With r2SCAN on HSE06 geometries, we obtain for a pair made of substitutional Y on the Al site and substitutional C on the O site in alpha-Al2O3 (charge +1, spin 1/2, about C1 symmetry, nucleus: Al with 6 O at 1.84 to 1.97 Å, 2.88 Å from the atom with the most spin) (remark: a lower, rearranged state exists; the isotropic part lacks core polarization) an isotropic ²⁷Al hyperfine coupling a of 19.9 MHz and an axial ²⁷Al hyperfine coupling b (A∥ = a + 2b) of 1.78 MHz.
Calculations on Ga on Al's site next to Zr on Al's site in wurtzite AlN in P63mc (charge 0, spin 1/2, about Cs symmetry, nucleus: Al with 4 N at 1.87 to 1.92 Å, 3.0 Å from the atom with the most spin) with r2SCAN on HSE06 geometries (remark: the isotropic part lacks core polarization) yield an isotropic ²⁷Al hyperfine coupling a of 26.6 MHz and an axial ²⁷Al hyperfine coupling b (A∥ = a + 2b) of 0.47 MHz.